DFT results

Within DFT (r2SCAN), the (910) Ga9Ge2BiAs6 surface in No. 5 is found to have a surface energy of 0.71 J/m2.

the (0001) Zr3PS4 surface in No. 166 was studied in DFT-PBEsol, where its surface energy equals 0.03 J/m2.

The (0001) surface of Zn2ScSbO6 in R3 was studied in DFT (r2SCAN) (remark: may be polar), where its surface energy equals 1.56 J/m2.

Within DFT (r2SCAN), the (110) CaCoSi2 surface in No. 63 (no spin) is found to have a surface energy of 1.17 J/m2.

The (001) surface of monoclinic NbO(PO4) in P21/c was studied in DFT (r2SCAN), where its surface energy equals 1.07 J/m2.

The (110) surface of Co3CuAl4 in Im-3m was studied in DFT (r2SCAN), where its surface energy equals 1.94 J/m2.

the (10-10) NiAs-type IrSn surface was studied in DFT (r2SCAN), where its surface energy equals 1.32 J/m2.

the (102) Pt11Ge6 surface in No. 38 was studied in DFT-PBEsol, where its surface energy equals 1.37 J/m2.

Within DFT (r2SCAN), the (10-10) surface of Y5Sn3 in P63/mcm is found to have a surface energy of 1.18 J/m2.

the (510) Co7Al3 surface in No. 12 was studied in DFT (r2SCAN), where its surface energy equals 2.26 J/m2.

Within DFT (r2SCAN), the (20-21) TaNb3N4 surface in No. 174 is found to have a surface energy of 2.48 J/m2.

Within DFT (r2SCAN), the (121) surface of TiTa2Fe2CoAs3 in Imm2 (no spin) (remark: may be polar) is found to have a surface energy of 2.47 J/m2.

the (010) Zr6AgAu2 surface in No. 69 was studied in DFT (r2SCAN), where its surface energy equals 1.81 J/m2.

Within DFT (r2SCAN), the (40-1) B-type Dy2O3 surface is found to have a surface energy of 1.23 J/m2.

the (001) Fe2CoSn3 surface in No. 65 was studied in DFT (r2SCAN), where its surface energy equals 0.88 J/m2.

the (10-12) MgPt2Si surface in No. 194 was studied in DFT (r2SCAN), where its surface energy equals 1.36 J/m2.